DFT results

Task: estimate the PBEsol result for Sr_Rb (site 2 of 2) in rhombohedral ordered Cs0.2Rb0.8I (R-3m) (1/12 substitution) (remark: doubtful: the moment doesn't fit the electron count, so bands are partly filled on this k-mesh).
Answer: net spin magnetization integrated over the cell 0.556 μB and maximum spin magnetic moment on a single atom 0.028 μB

Q: What does r²SCAN+rVV10 give for neutral V_Rb in monoclinic ordered Cs0.25Rb0.25K0.5Cl (P2/m) (32 atoms/cell)?
A: The net spin magnetization integrated over the cell is 1 μB and the maximum spin magnetic moment on a single atom is 0.122 μB.

Task: estimate the PBEsol result for neutral V_Mg (site 3 of 3) in monoclinic Mg3CdZn2Se6 (Cm) (36 atoms/cell) (remark: doubtful: the moment doesn't fit the electron count, so bands are partly filled on this k-mesh).
Answer: net spin magnetization integrated over the cell 1.254 μB and maximum spin magnetic moment on a single atom 0.161 μB

Task: estimate the r²SCAN+rVV10 result for a neutral Zn vacancy in ScZnRhO4 (Imma) (28-atom cell).
Answer: net spin magnetization integrated over the cell 1.963 μB and maximum spin magnetic moment on a single atom 0.316 μB